Computed values

HSE06@PBE run on 6H-SiC (P63mc) finished: theoretical minimum direct energy gap = 4.182 eV; vs experimental value: SiC (3C, F-43m): smallest direct gap = 6.0 eV (298 K)
PET-OMat-S (machine-learned potential) run on monoclinic Ni4GeSi3 (Pm), sheared by +0.75% between the [100] and [001] axes finished: ΔE vs. the undeformed cell = 0.272 meV atom⁻¹, σ_shear = 0.910 GPa
r²SCAN run on rhombohedral IrCu6Al (R-3m), (0001)-plane biaxial strain: -3% finished: electronic density of states near the Fermi level (within about 0.2 eV) = 0.474 states/eV per atom, ΔE vs. the undeformed cell = 24.99 meV atom⁻¹, half-trace of the in-plane stress tensor (compression negative) = -11.04 GPa
MS2 run on trigonal SnReS3Se (P3m1) finished: N(E_F) = 0.499 states/eV per atom, DOS spin polarization near E_F = 16.28 %, maximum local spin moment = 1.009 μB
PBEsol run on CoMo (Pm-3m), on the lattice of WMo finished: electronic density of states near the Fermi level (within about 0.2 eV) = 1.451 states/eV per atom, DOS spin polarization near E_F = -13.37 %, maximum local spin moment = 1.792 μB
PBEsol run on trigonal TaSi2CGe2 (P3m1), under 6 GPa (remark: doubtful: the cells may differ in a second way, such as a distortion that only some of them made, so their differences needn't come from the stated change) finished: unit-cell edge length a = 2.963 Å, c lattice constant = 11.57 Å, ρ_calc = 7.445 g/cc, average nearest-neighbor distance = 2.193 Å, shortest Ge–neighbor distance in the first coordination shell = 2.388 Å, d_max from Ge to its first coordination shell = 2.677 Å
rev-vdW-DF2 run on trigonal GeSiCSn (P3m1) finished: cell volume per atom = 18.6 Å^3/atom
PBE0@PBE run on beta-Si3N4 (P63/m), -2% uniaxial strain along [1-100] finished: theoretical band gap = 6.31 eV; vs experimental value: unstrained Si3N4 (amorphous): band gap = 5.0 eV (stoichiometric)